Calculated properties

Within r2SCAN meta-GGA, HfPtSn (F-43m) is found to have an effective e<sub>33</sub> along the optimum direction of 0.00 C m⁻², a longitudinal piezoelectric d constant maximised over direction of 0.0 pC/N, a maximum shear piezoelectric response d<sub>shear</sub> of 0.0 pC/N, an abs(d<sub>h</sub>) of 0.0 pC/N, a highest longitudinal piezoelectric coefficient g of 0.0 mV m/N and a highest electromechanical coupling constant K² (thickness mode) of 0.0 %.

CdZnTeSe (Cc) was studied in r2SCAN+rVV10 and r2SCAN, where its effective e<sub>33</sub> along the optimum direction equals 0.13 C m⁻², its longitudinal piezoelectric d constant maximised over direction equals 2.1 pC/N, its maximum shear piezoelectric response d<sub>shear</sub> equals 3.6 pC/N, its abs(d<sub>h</sub>) equals 0.4 pC/N, its highest longitudinal piezoelectric coefficient g equals 23.2 mV m/N and its highest electromechanical coupling constant K² (thickness mode) equals 0.2 %.

Within r2SCAN+U and HSE06, CuAl<sub>2</sub>CrTi<sub>2</sub>S<sub>8</sub> (Cm) is found to have an effective e<sub>33</sub> along the optimum direction of 0.23 C m⁻², a longitudinal piezoelectric d constant maximised over direction of 2.6 pC/N, a maximum shear piezoelectric response d<sub>shear</sub> of 5.5 pC/N, an abs(d<sub>h</sub>) of 0.8 pC/N, a highest longitudinal piezoelectric coefficient g of 26.1 mV m/N and a highest electromechanical coupling constant K² (thickness mode) of 0.4 %.

In<sub>3</sub>PO<sub>4</sub> (P6<sub>3</sub>) was studied in r2SCAN meta-GGA, where its effective e<sub>33</sub> along the optimum direction equals 0.12 C m⁻², its longitudinal piezoelectric d constant maximised over direction equals 3.0 pC/N, its maximum shear piezoelectric response d<sub>shear</sub> equals 4.0 pC/N, its abs(d<sub>h</sub>) equals 0.3 pC/N, its highest longitudinal piezoelectric coefficient g equals 16.9 mV m/N and its highest electromechanical coupling constant K² (thickness mode) equals 0.1 %.

Within r2SCAN+rVV10 and r2SCAN, ordered CdTe<sub>0.75</sub>Se<sub>0.25</sub> (P-43m) is found to have an effective e<sub>33</sub> along the optimum direction of 0.13 C m⁻², a longitudinal piezoelectric d constant maximised over direction of 3.2 pC/N, a maximum shear piezoelectric response d<sub>shear</sub> of 5.6 pC/N, an abs(d<sub>h</sub>) of 0.0 pC/N, a highest longitudinal piezoelectric coefficient g of 34.5 mV m/N and a highest electromechanical coupling constant K² (thickness mode) of 0.2 %.

Within r2SCAN meta-GGA, ordered BeTe<sub>0.5</sub>Se<sub>0.5</sub> (I-42d) is found to have an effective e<sub>33</sub> along the optimum direction of 0.31 C m⁻², a longitudinal piezoelectric d constant maximised over direction of 2.5 pC/N, a maximum shear piezoelectric response d<sub>shear</sub> of 4.4 pC/N, an abs(d<sub>h</sub>) of 0.0 pC/N, a highest longitudinal piezoelectric coefficient g of 35.3 mV m/N and a highest electromechanical coupling constant K² (thickness mode) of 0.9 %.

tetragonal chalcocite (dicopper sulfide) was studied in r2SCAN meta-GGA, where its effective e<sub>33</sub> along the optimum direction equals 0.00 C m⁻², its longitudinal piezoelectric d constant maximised over direction equals 0.0 pC/N, its maximum shear piezoelectric response d<sub>shear</sub> equals 1.7 pC/N, its abs(d<sub>h</sub>) equals 0.0 pC/N, its highest longitudinal piezoelectric coefficient g equals 0.0 mV m/N and its highest electromechanical coupling constant K² (thickness mode) equals 0.0 %.

KCa(CO3)F (P-6m2) was studied in r2SCAN meta-GGA, where its effective e<sub>33</sub> along the optimum direction equals 0.27 C m⁻², its longitudinal piezoelectric d constant maximised over direction equals 3.7 pC/N, its maximum shear piezoelectric response d<sub>shear</sub> equals 7.4 pC/N, its abs(d<sub>h</sub>) equals 0.0 pC/N, its highest longitudinal piezoelectric coefficient g equals 46.2 mV m/N and its highest electromechanical coupling constant K² (thickness mode) equals 0.8 %.

tetragonal Na3SbS4 (P-421c) was studied in r2SCAN meta-GGA, where its effective e<sub>33</sub> along the optimum direction equals 0.39 C m⁻² and its abs(d<sub>h</sub>) equals 0.0 pC/N.

Zr2RuPdBi2 (I-42d) was studied in r2SCAN meta-GGA, where its effective e<sub>33</sub> along the optimum direction equals 0.79 C m⁻², its longitudinal piezoelectric d constant maximised over direction equals 7.8 pC/N, its maximum shear piezoelectric response d<sub>shear</sub> equals 16.8 pC/N, its abs(d<sub>h</sub>) equals 0.0 pC/N, its highest longitudinal piezoelectric coefficient g equals 30.7 mV m/N and its highest electromechanical coupling constant K² (thickness mode) equals 1.3 %.

benitoite (BaTiSi<sub>3</sub>O<sub>9</sub>) was studied in r2SCAN meta-GGA, where its effective e<sub>33</sub> along the optimum direction equals 0.01 C m⁻², its longitudinal piezoelectric d constant maximised over direction equals 0.1 pC/N, its maximum shear piezoelectric response d<sub>shear</sub> equals 0.2 pC/N, its abs(d<sub>h</sub>) equals 0.0 pC/N, its highest longitudinal piezoelectric coefficient g equals 0.9 mV m/N and its highest electromechanical coupling constant K² (thickness mode) equals 0.0 %.

Ti<sub>2</sub>RuPdSb<sub>2</sub> (I-42d) was studied in r2SCAN meta-GGA, where its effective e<sub>33</sub> along the optimum direction equals 1.21 C m⁻², its longitudinal piezoelectric d constant maximised over direction equals 9.8 pC/N, its maximum shear piezoelectric response d<sub>shear</sub> equals 19.5 pC/N, its abs(d<sub>h</sub>) equals 0.0 pC/N, its highest longitudinal piezoelectric coefficient g equals 35.7 mV m/N and its highest electromechanical coupling constant K² (thickness mode) equals 2.4 %.

Ca<sub>4</sub>OCl<sub>6</sub> (P6<sub>3</sub>mc) was studied in r2SCAN meta-GGA, where its effective e<sub>33</sub> along the optimum direction equals 0.14 C m⁻², its longitudinal piezoelectric d constant maximised over direction equals 2.5 pC/N, its maximum shear piezoelectric response d<sub>shear</sub> equals 3.4 pC/N, its abs(d<sub>h</sub>) equals 0.5 pC/N, its highest longitudinal piezoelectric coefficient g equals 32.3 mV m/N and its highest electromechanical coupling constant K² (thickness mode) equals 0.3 %.

Within r2SCAN+U and HSE06, SnV<sub>3</sub>O<sub>9</sub> (Cc) is found to have an effective e<sub>33</sub> along the optimum direction of 0.12 C m⁻², a longitudinal piezoelectric d constant maximised over direction of 2.2 pC/N, a maximum shear piezoelectric response d<sub>shear</sub> of 2.4 pC/N, an abs(d<sub>h</sub>) of 1.8 pC/N, a highest longitudinal piezoelectric coefficient g of 29.7 mV m/N and a highest electromechanical coupling constant K² (thickness mode) of 0.3 %.

Within r2SCAN meta-GGA, half-Heusler NbIrGe (F-43m) is found to have an effective e<sub>33</sub> along the optimum direction of 0.15 C m⁻², a longitudinal piezoelectric d constant maximised over direction of 0.7 pC/N, a maximum shear piezoelectric response d<sub>shear</sub> of 1.3 pC/N, an abs(d<sub>h</sub>) of 0.0 pC/N, a highest longitudinal piezoelectric coefficient g of 3.0 mV m/N and a highest electromechanical coupling constant K² (thickness mode) of 0.0 %.

Zn<sub>3</sub>BeTe<sub>4</sub> (P-43m) was studied in r2SCAN+rVV10 and r2SCAN, where its effective e<sub>33</sub> along the optimum direction equals 0.09 C m⁻², its longitudinal piezoelectric d constant maximised over direction equals 1.2 pC/N, its maximum shear piezoelectric response d<sub>shear</sub> equals 2.1 pC/N, its abs(d<sub>h</sub>) equals 0.0 pC/N, its highest longitudinal piezoelectric coefficient g equals 13.7 mV m/N and its highest electromechanical coupling constant K² (thickness mode) equals 0.1 %.

CaAl2SiO6 (Cc) was studied in r2SCAN meta-GGA, where its effective e<sub>33</sub> along the optimum direction equals 0.39 C m⁻², its longitudinal piezoelectric d constant maximised over direction equals 1.7 pC/N, its maximum shear piezoelectric response d<sub>shear</sub> equals 3.6 pC/N, its abs(d<sub>h</sub>) equals 2.4 pC/N, its highest longitudinal piezoelectric coefficient g equals 20.7 mV m/N and its highest electromechanical coupling constant K² (thickness mode) equals 0.8 %.

Ba<sub>3</sub>Ge<sub>6</sub>O<sub>9</sub>N<sub>4</sub> (P3) was studied in r2SCAN meta-GGA, where its effective e<sub>33</sub> along the optimum direction equals 0.25 C m⁻², its longitudinal piezoelectric d constant maximised over direction equals 4.0 pC/N, its maximum shear piezoelectric response d<sub>shear</sub> equals 6.7 pC/N, its abs(d<sub>h</sub>) equals 0.3 pC/N, its highest longitudinal piezoelectric coefficient g equals 45.6 mV m/N and its highest electromechanical coupling constant K² (thickness mode) equals 0.5 %.

Bi<sub>2</sub>Ge<sub>2</sub>Te<sub>5</sub> (R3m) was studied in r2SCAN+rVV10 and r2SCAN, where its effective e<sub>33</sub> along the optimum direction equals 0.74 C m⁻², its longitudinal piezoelectric d constant maximised over direction equals 22.1 pC/N, its maximum shear piezoelectric response d<sub>shear</sub> equals 28.1 pC/N, its abs(d<sub>h</sub>) equals 12.7 pC/N, its highest longitudinal piezoelectric coefficient g equals 84.6 mV m/N and its highest electromechanical coupling constant K² (thickness mode) equals 5.2 %.

Sr<sub>2</sub>ZnSnS<sub>5</sub> (Cmc2<sub>1</sub>) was studied in r2SCAN meta-GGA, where its effective e<sub>33</sub> along the optimum direction equals 0.72 C m⁻², its longitudinal piezoelectric d constant maximised over direction equals 18.8 pC/N, its maximum shear piezoelectric response d<sub>shear</sub> equals 18.6 pC/N, its abs(d<sub>h</sub>) equals 12.7 pC/N, its highest longitudinal piezoelectric coefficient g equals 100 mV m/N and its highest electromechanical coupling constant K² (thickness mode) equals 5.5 %.

SrLaMgRuO6 (Pc) was studied in r2SCAN and HSE06, where its effective e<sub>33</sub> along the optimum direction equals 0.38 C m⁻², its longitudinal piezoelectric d constant maximised over direction equals 2.2 pC/N, its maximum shear piezoelectric response d<sub>shear</sub> equals 3.3 pC/N, its abs(d<sub>h</sub>) equals 0.7 pC/N, its highest longitudinal piezoelectric coefficient g equals 12.3 mV m/N and its highest electromechanical coupling constant K² (thickness mode) equals 0.3 %.

Within r2SCAN meta-GGA, half-Heusler HfCoSb (F-43m) is found to have an effective e<sub>33</sub> along the optimum direction of 0.37 C m⁻², a longitudinal piezoelectric d constant maximised over direction of 2.3 pC/N, a maximum shear piezoelectric response d<sub>shear</sub> of 4.0 pC/N, an abs(d<sub>h</sub>) of 0.0 pC/N, a highest longitudinal piezoelectric coefficient g of 10.7 mV m/N and a highest electromechanical coupling constant K² (thickness mode) of 0.2 %.

Within r2SCAN and HSE06, SrCuIrO<sub>6</sub> (C2) is found to have an effective e<sub>33</sub> along the optimum direction of 0.27 C m⁻², a longitudinal piezoelectric d constant maximised over direction of 3.8 pC/N, a maximum shear piezoelectric response d<sub>shear</sub> of 16.5 pC/N, an abs(d<sub>h</sub>) of 0.6 pC/N, a highest longitudinal piezoelectric coefficient g of 36.5 mV m/N and a highest electromechanical coupling constant K² (thickness mode) of 0.6 %.

Cs<sub>2</sub>V<sub>5</sub>O<sub>13</sub> (I4mm) was studied in r2SCAN+U and HSE06, where its effective e<sub>33</sub> along the optimum direction equals 0.17 C m⁻², its longitudinal piezoelectric d constant maximised over direction equals 4.0 pC/N, its abs(d<sub>h</sub>) equals 7.8 pC/N, its highest longitudinal piezoelectric coefficient g equals 71.0 mV m/N, its highest electromechanical coupling constant K² (thickness mode) equals 1.6 % and its maximum e<sub>31</sub>,f equals 0.22 C m⁻².